Calculated properties

L12 PdCu3 (Pm-3m) was studied in r²SCAN, where its computed energy band gap equals 0.0 eV. When PdCu3 (Fm-3m) is measured, the band gap is 0 eV (a metal, no gap). Within HSE, hexagonal HgI2 (P63/mmc) is found to have a computed energy band gap of 1.4 eV. In experiments on HgI2 (red, P42/nmc), the band gap is 2.14 eV (polycrystal, 298 K, reflection). W3Si4O8S6 (P-62m) was studied in DD-r2SCANH with spin-orbit coupling, where its computed energy band gap equals 2.6 eV. rhombohedral GeSiB31As31 (R3m) was studied in HSE, where its computed energy band gap equals 1.7 eV. Within DD-RSH-CAM with spin-orbit coupling, K2BeSe2 (Ibam) is found to have a computed energy band gap of 4.8 eV. Within GW (G0W0@r2SCAN), monoclinic GaAlS3 (Cc) is found to have a computed energy band gap of 4.0 eV. Within HSE, monoclinic Sr2Mg4InGa2AlN8 (P2/m) is found to have a computed energy band gap of 2.7 eV. Within HSE, rhombohedral GeSb2PTeI3 (R3m) (remark: without spin-orbit coupling) is found to have a computed energy band gap of 0.6 eV. SbAs9Cl26 (P1) was studied in rev-vdW-DF2, where its computed energy band gap equals 1.5 eV. Within r2SCANh, triclinic K7NaNb8O16F16 (P1) is found to have a computed energy band gap of 4.3 eV. Within r2SCAN+rVV10, monoclinic TlSmW2O8 (C2/c) (remark: 4f levels left out) is found to have a computed energy band gap of 3.6 eV. cubic CdIr2Se4 (Fd-3m) was studied in r²SCAN, where its computed energy band gap equals 0.9 eV.